First-principles data

* C₁₁H₁₀N₄O₃ (space group P1̄): r2SCAN+rVV10 stiffness coefficient c44 17.6 GPa, stiffness coefficient c55 8.1 GPa, stiffness coefficient c66 16.1 GPa, stiffness coefficient c14 2.4 GPa, stiffness coefficient c15 -4.2 GPa, stiffness coefficient c16 16.9 GPa
* ScMg2Rh4In (space group P4/mmm): DFT (r2SCAN) stiffness coefficient c11 245 GPa, stiffness coefficient c12 90.1 GPa, stiffness coefficient c13 107 GPa, stiffness coefficient c33 229 GPa, stiffness coefficient c44 80.6 GPa, stiffness coefficient c66 64.5 GPa
* platinum triiodide (PtI₃) (space group C2/c): r2SCAN+rVV10 stiffness coefficient c44 19.8 GPa, stiffness coefficient c55 15.2 GPa, stiffness coefficient c66 14.1 GPa, stiffness coefficient c15 1.6 GPa, stiffness coefficient c25 -1.1 GPa, stiffness coefficient c35 3.4 GPa
* FeNb₄Te₄ (space group Pbam): r2SCAN+rVV10 stiffness coefficient c44 14.4 GPa, stiffness coefficient c55 12.5 GPa, stiffness coefficient c66 12.1 GPa
* Ca₃FeN₃ (space group Cmcm): DFT (r2SCAN) stiffness coefficient c11 173 GPa, stiffness coefficient c12 54.1 GPa, stiffness coefficient c13 51.3 GPa, stiffness coefficient c22 179 GPa, stiffness coefficient c23 44.0 GPa, stiffness coefficient c33 195 GPa
* C₃H₉AlCl₂OSi (space group P2₁/c): r2SCAN+rVV10 stiffness coefficient c44 5.1 GPa, stiffness coefficient c55 3.1 GPa, stiffness coefficient c66 4.4 GPa, stiffness coefficient c15 1.0 GPa, stiffness coefficient c25 -0.5 GPa, stiffness coefficient c35 -1.3 GPa
* Y₄N₂S₃ (space group C2/m): DFT (r2SCAN) stiffness coefficient c46 -6.7 GPa
* TiFeNi₂ (space group P4/mmm): DFT (r2SCAN) stiffness coefficient c11 249 GPa, stiffness coefficient c12 160 GPa, stiffness coefficient c13 138 GPa, stiffness coefficient c33 305 GPa, stiffness coefficient c44 130 GPa, stiffness coefficient c66 149 GPa